First-principles data

Formula & Symmetry & Theory & Result \\
\hline
MgAsSe3 & R-3 & r2SCAN+rVV10 & stiffness matrix element C11 90.8 GPa; stiffness matrix element C12 23.3 GPa; stiffness matrix element C13 8.5 GPa; stiffness matrix element C33 30.2 GPa; stiffness matrix element C44 9.1 GPa; stiffness matrix element C14 -0.2 GPa \\
triclinic C24H16Cl4Cu2FeN8 & P-1, #2 & r2SCAN+rVV10 & stiffness matrix element C45 -0.7 GPa; stiffness matrix element C46 3.9 GPa; stiffness matrix element C56 -0.1 GPa \\
tetragonal LaIrAs & I4_1md, #109 & r²SCAN & stiffness matrix element C11 160 GPa; stiffness matrix element C12 87.8 GPa; stiffness matrix element C13 111 GPa; stiffness matrix element C33 205 GPa; stiffness matrix element C44 31.8 GPa; stiffness matrix element C66 44.3 GPa \\
triclinic C24H26N4O6S2 & P-1, #2 & r2SCAN+rVV10 & stiffness matrix element C24 -6.7 GPa; stiffness matrix element C25 -4.3 GPa; stiffness matrix element C26 3.0 GPa; stiffness matrix element C34 -0.7 GPa; stiffness matrix element C35 -0.2 GPa; stiffness matrix element C36 3.0 GPa \\
CuP15 & P-1 & r2SCAN+rVV10 & stiffness matrix element C45 4.3 GPa; stiffness matrix element C46 -3.7 GPa; stiffness matrix element C56 1.1 GPa \\
orthorhombic Sr2La2O5 & Cmce, #64 & r²SCAN & stiffness matrix element C11 227 GPa; stiffness matrix element C12 59.6 GPa; stiffness matrix element C13 63.4 GPa; stiffness matrix element C22 181 GPa; stiffness matrix element C23 75.8 GPa; stiffness matrix element C33 182 GPa \\
trigonal Li7Pb2 & P-3m1, #164 & r²SCAN & stiffness matrix element C11 64.4 GPa; stiffness matrix element C12 15.3 GPa; stiffness matrix element C13 1.5 GPa; stiffness matrix element C33 67.7 GPa; stiffness matrix element C44 16.1 GPa; stiffness matrix element C14 -8.6 GPa \\
RbGe3NbO9 & P-6c2 & r²SCAN & stiffness matrix element C11 114 GPa; stiffness matrix element C12 25.8 GPa; stiffness matrix element C13 52.4 GPa; stiffness matrix element C33 163 GPa; stiffness matrix element C44 31.2 GPa \\